{"compound": "tetragonal AlBaGaS4", "space_group": "P4/nbm, #125", "method": "r2SCAN+rVV10", "ΔHf [eV per atom]": -1.56}
{"compound": "hexagonal IrSnZr", "space_group": "P-62m, #189", "method": "DFT-r2SCAN", "bulk modulus B0 [GPa]": 172}